Simulation summary

## Ruddlesden-Popper Sr₄Ti₃O₁₀ with 4 Sr replaced by Pb per 2 formula units, lowest-energy arrangement found, stress-free, in P1, axes from the undistorted RP structure with a ≤ b
DFT (LDA) results
remark: not checked against measurements; includes local shifts around the defects
average Ti polar off-centering along a: 0.000 angstrom
site-averaged Ti polar displacement δ_b: 0.021 angstrom
average Ti polar off-centering along c: 0.003 angstrom